| formula | space group | system | method | remark | result |
|---|---|---|---|---|---|
| Cu9AuPt2 | P4/mmm | neutral Cu antisite on the Au site (CuAu), 48 atoms/cell | DFT (r2SCAN) | - | electronic DOS in a window of about ±0.4 eV centered on the Fermi energy 0.315 states/eV per atom |
| ilmenite-type TiZnO3 | - | (10-11) surface, film 12.5 angstroms in thickness | hybrid DFT (HSE06) | - | mean NN distance 1.865 Å; slab thickness between the outermost nuclei 11.95 Å; shortest nearest-neighbor distance 1.727 Å |
| LiP | P21/c | Te-for-P substitution (TeP) (4-fold site), 1-in-32 replacement | DFT (LDA) | - | total spin moment ms of the cell 0.996 μB; largest atomic spin magnetic moment 0.145 μB |
| AuAgIn | I4mm | - | DFT (LDA) | - | calculated energy band gap 0.0 eV |
| Pb2STe | R3m | - | DFT (r2SCAN) | - | calculated lowest direct bandgap 1.778 eV |
| AuNb4SiC2 | P-6m2 | (11-20) surface, film 6.3 angstroms in thickness | HSEsol | - | calculated energy band gap 0.0 eV |
| Ag3Pt | I4/mmm | - | EAM (force field) | without LO-TO splitting | highest Γ-point phonon frequency 196 1/cm |
| WNb11 | Immm | - | PET-OMat-S (machine-learned potential) | - | G_VRH 13.71 GPa; VRH Young's modulus 40.11 GPa; νH 0.462; vL (polycrystal) 4.603 km s⁻¹; transverse sound velocity vt of the polycrystalline aggregate 1.219 km s⁻¹; θD from the mean sound velocity 157.8 K |